{"compound": "Ga3 Sc1 Ti5", "space_group": "#193", "method": "r2SCAN meta-GGA", "DOS(EF) [per eV per atom]": 0.76}
{"compound": "Li2 S3 Sn2", "space_group": "#12", "method": "r2SCAN meta-GGA", "average net Bader charge per Li atom [e]": 0.88, "average net Bader charge per Sn atom [e]": 1.04, "average net Bader charge per S atom [e]": -1.28}
{"compound": "Au3 Ir3 La8 Rh1", "space_group": "#166", "method": "r2SCAN meta-GGA", "average net Bader charge per La atom [e]": 1.38, "average net Bader charge per Rh atom [e]": -1.66, "average net Bader charge per Ir atom [e]": -1.88, "average net Bader charge per Au atom [e]": -1.26}
{"compound": "Hf3 Pd2 Rh2", "space_group": "#12", "method": "r2SCAN meta-GGA", "ε2^inter(3 eV)": 18, "ε2^inter(5 eV)": 14}